1. tetragonal lead(IV) sulfide (I4/mcm, #140), ε_[100] = +2.4%, uniaxial: HSE06 calculated E$_g$ 0.54 eV
2. HgZnPb2As4 (I-4): AM05 electronic DOS in a window of about ±0.2 eV centered on the Fermi energy 0.108 states/eV per atom
3. tetragonal Cu2 Se4 Zn1 Zr1 (I$\bar{4}$2m, #121): MACE-MPA-0 (machine-learned potential) K$_0$ 56 GPa
4. monoclinic Cs2 Pb1 Se4 Zn2 (C2/m, #12), fixed Cs$_2$PbZn$_2$S$_4$ cell: PBEsol lowest ω$_{opt}$(Γ) (< 0 if imaginary) 50.14 1/cm, average high-frequency dielectric constant 7.139, orientationally averaged refractive index in the long-wavelength limit 2.672
5. cubic ordered InP$_{0.75}$Sb$_{0.25}$ (P$\bar{4}$3m, #215): GFN1-xTB (tight binding) lowest ω$_{opt}$(Γ) (< 0 if imaginary) 23.14 1/cm
6. trigonal Ba3 S2 Se1 (P$\bar{3}$m1, #164): PBEsol formation enthalpy -2.12 eV atom⁻¹
7. Al2NP (Pmm2): PBEsol formation enthalpy -0.79 eV atom⁻¹
8. SrZrAs2O8 (C2/m): HSE06 calculated E$_g$ 5.43 eV